DFT results

amorphous InGaO_x (In/Ga = 2/1), O atom (bonded to 2 In and 1 Ga; 2.59 Å from the defect) at an O vacancy holding one H (charge -1; as H on metal; the missing O was bonded to 1 In and 2 Ga; nearest metals In at 1.7 Å, Ga at 1.9 Å, Ga at 2.4 Å, In at 3.2 Å and Ga at 3.4 Å) by LAK on r2SCAN geometries (remark: such values missed their lab check; a learned potential made the glass; it may ionize in a larger cell; metals trap two of the electrons, and in HSE06 such forms are almost never as stable as charge +1) => ¹⁷O C_Q 4.89 MHz